DFT results

Q: What does rVV10+SOC give for Zr3S2Se4 (P-3m1) (+2% biaxial strain in the (0001) plane, other dimensions held) (remark: without LO-TO splitting)?
A: The top zone-centre optical mode is 291 cm⁻¹.

Task: estimate the DFT-PBEsol result for BaSrPt2O6 (Amm2) (on the lattice of BaCaPt2O6) (remark: without LO-TO splitting).
Answer: top zone-centre optical mode 659 cm⁻¹

Task: estimate the rVV10 result for Ge2S3Se (Pm) (on the lattice of Hf2S3Se) (remark: without LO-TO splitting).
Answer: top zone-centre optical mode 314 cm⁻¹

Task: estimate the DFT (r2SCAN) result for tetragonal Ag2InGaTe4 (I-42m) (remark: without LO-TO splitting).
Answer: top zone-centre optical mode 208 cm⁻¹

Task: estimate the HSE06+D3(BJ) result for ZrCl3Br (Pmn21) (on the lattice of SnCl3Br) (remark: without LO-TO splitting).
Answer: top zone-centre optical mode 423 cm⁻¹

Task: estimate the DFT (r2SCAN) result for SrGeP (P4/nmm) (remark: without LO-TO splitting).
Answer: top zone-centre optical mode 412 cm⁻¹

Q: What does hybrid DFT (HSE06) give for cubic NbCoNiAl (F-43m) (at a pressure of 3 GPa) (remark: doubtful; without LO-TO splitting)?
A: The top zone-centre optical mode is 312 cm⁻¹.

Task: estimate the DFT-PBEsol result for tetragonal Tl4SbAsBi2 (I-4) (remark: without LO-TO splitting).
Answer: top zone-centre optical mode 167 cm⁻¹

Task: estimate the DFT (r2SCAN) result for tetragonal AcAgOSe (P4/nmm) (+1.5% (110) biaxial strain) (remark: without LO-TO splitting).
Answer: top zone-centre optical mode 422 cm⁻¹

Q: What does PET-OMAD-S (machine-learned potential) give for AuAs (Cmcm) (remark: without LO-TO splitting)?
A: The top zone-centre optical mode is 187 cm⁻¹.

Q: What does DFT-PBEsol give for rhombohedral KTlSn2Br6 (R3) (remark: without LO-TO splitting)?
A: The top zone-centre optical mode is 149 cm⁻¹.

Task: estimate the DFT (r2SCAN) result for tetragonal CrNi2Ag (P4/mmm) (remark: without LO-TO splitting).
Answer: top zone-centre optical mode 304 cm⁻¹

Q: What does DFT-PBEsol give for tetragonal MgSc2Ga (P4/mmm) (remark: without LO-TO splitting)?
A: The top zone-centre optical mode is 305 cm⁻¹.

Q: What does rVV10 give for monoclinic ordered Hf0.2Ti0.8S2 (C2/m) (+0.8% (001) biaxial strain) (remark: without LO-TO splitting)?
A: The top zone-centre optical mode is 347 cm⁻¹.

Q: What does PET-OMat-S (machine-learned potential) give for tetragonal RhPt2Sn (P4/mmm) (under uniaxial strain of +1.2% in the [110] direction) (remark: without LO-TO splitting)?
A: The top zone-centre optical mode is 184 cm⁻¹.

Task: estimate the MACE-MPA-0 (machine-learned potential) result for tetragonal MgLaPt (P4/nmm) (remark: without LO-TO splitting).
Answer: top zone-centre optical mode 275 cm⁻¹

Task: estimate the PET-OMat-S (machine-learned potential) result for tetragonal RbNiSe2 (I-4m2) (remark: without LO-TO splitting).
Answer: top zone-centre optical mode 268 cm⁻¹

Task: estimate the DFT (r2SCAN) result for monoclinic Al5N2PSbAs (Cm) (remark: doubtful: it relaxed to a cell whose proportions differ from the given one's by over 8%; without LO-TO splitting).
Answer: top zone-centre optical mode 631 cm⁻¹

Q: What does PET-MAD-S 1.6 (machine-learned potential) give for monoclinic BaSnS2 (Pm) (remark: without LO-TO splitting)?
A: The top zone-centre optical mode is 286 cm⁻¹.

Q: What does MACE-MPA-0 (machine-learned potential) give for tetragonal Mg2TiCd (P4/mmm) (remark: not the ground state; without LO-TO splitting)?
A: The top zone-centre optical mode is 260 cm⁻¹.

Task: estimate the DFT-PBEsol result for Sc4Zr (I4/m) (remark: without LO-TO splitting).
Answer: top zone-centre optical mode 215 cm⁻¹

Task: estimate the DFT (r2SCAN) result for tetragonal VAu (P4/nmm) (at a pressure of 16 GPa) (remark: without LO-TO splitting).
Answer: top zone-centre optical mode 320 cm⁻¹

Q: What does rVV10 give for hexagonal TeAsCl (P6_3mc) (under uniaxial strain of -1.2% in the [1-100] direction) (remark: without LO-TO splitting)?
A: The top zone-centre optical mode is 247 cm⁻¹.

Q: What does PET-OMat-S (machine-learned potential) give for MgSn4Se5 (R-3m) (remark: without LO-TO splitting)?
A: The top zone-centre optical mode is 228 cm⁻¹.

Task: estimate the PET-OMAD-S (machine-learned potential) result for tetragonal Li2Be2PBi (P4mm) (remark: without LO-TO splitting).
Answer: top zone-centre optical mode 498 cm⁻¹

Task: estimate the rVV10 result for monoclinic HfSn2S5Se (Cm) (under uniaxial strain of -3% in the [001] direction) (remark: without LO-TO splitting).
Answer: top zone-centre optical mode 311 cm⁻¹

Task: estimate the DFT-PBEsol result for tetragonal HfScAg8 (P4/m) (remark: without LO-TO splitting).
Answer: top zone-centre optical mode 221 cm⁻¹

Task: estimate the DFT (r2SCAN) result for Ba2ZrPtO6 (Fm-3m) (remark: without LO-TO splitting).
Answer: top zone-centre optical mode 778 cm⁻¹

Task: estimate the SevenNet-l3i5+D3(BJ) (machine-learned potential) result for Al4CO4 (I-4) (remark: without LO-TO splitting).
Answer: top zone-centre optical mode 836 cm⁻¹

Task: estimate the DFT (r2SCAN) result for K2Mg2PBi (P4mm) (remark: without LO-TO splitting).
Answer: top zone-centre optical mode 298 cm⁻¹

Task: estimate the DFT (r2SCAN) result for trigonal diniobium carbide (Nb2C) (P-3m1) (under biaxial strain of +2.4% in the (10-10) plane, other dimensions fixed) (remark: without LO-TO splitting).
Answer: top zone-centre optical mode 602 cm⁻¹

Q: What does DFT (r2SCAN) give for monoclinic Pd3LiAg2O6 (P2/m) (remark: without LO-TO splitting)?
A: The top zone-centre optical mode is 597 cm⁻¹.